PBEsol on r2SCAN+rVV10 geometries run on isolated slab with 6 metal-atom layers built from bulk ferroelectric Pca21 HfO₂ in the (010) orientation, bulk P ∥ c, 2×1 cell, adsorbate-free (remark: not checked against measurements) finished: surface energy γ (mean of both faces) = 1.8 J m-2, relative energy with the bulk monoclinic (P21/c) phase set to zero = 544.6 meV per cation, energy of the parent bulk crystal relative to the bulk monoclinic (P21/c) phase = 60.0 meV per cation, magnitude of the vacuum potential step across the slab = 0.03 eV
PBEsol on r2SCAN+rVV10 geometries run on isolated slab with 6 metal-atom layers built from bulk ferroelectric Pca21 ZrO₂ in the (011) orientation, polar axis along c, 1×2 supercell, 1 O²⁻ transferred from the negative to the positive surface per 76 Å² (remark: not checked against measurements) finished: surface energy γ (mean of both faces) = 1.4 J m-2, relative energy with the bulk monoclinic (P21/c) phase set to zero = 622.0 meV per cation, energy of the parent bulk crystal relative to the bulk monoclinic (P21/c) phase = 52.3 meV per cation, vacuum level step across the film (positive-polarization side minus negative-polarization side) = 0.28 eV
HSE06 on r2SCAN+rVV10 geometries run on isolated slab with 4 metal-atom layers built from bulk ferroelectric Pca21 Hf₀.₅Zr₀.₅O₂ in the (101) orientation, P ∥ c, alternating Hf/Zr planes, 1 × (OH⁻ on the P+ face, H⁺ on the P− face) adsorbed per 37 Å² (remark: not checked against measurements) finished: surface energy γ (mean of both faces, relative to the crystal and free H2O at 0 K) = 1.2 J m-2, energy above the monoclinic bulk (space group P21/c), with H₂O referenced to the free molecule at 0 K = 735.3 meV per cation, energy of the parent bulk crystal relative to the bulk monoclinic (P21/c) phase = 66.5 meV per cation, adsorption energy ΔE_ads of H₂O on the bare slab, normalized per pair of surface charges added (negative if stabilizing) = -2.416 eV